{"formula": "hexagonal Mg₆IrBi₂", "sg": "P6̄2m", "xc": "r²SCAN", "states at the Fermi level [per eV per atom]": 0.49}
{"formula": "monoclinic CsNiS", "sg": "C2/m", "xc": "r2SCAN+rVV10", "states at the Fermi level [per eV per atom]": 0.29}
{"formula": "orthorhombic CaAgSi", "sg": "Imm2", "xc": "r²SCAN", "states at the Fermi level [per eV per atom]": 0.26}
{"formula": "monoclinic Ag₅AtF₄", "sg": "C2/m", "xc": "r²SCAN", "states at the Fermi level [per eV per atom]": 0.017}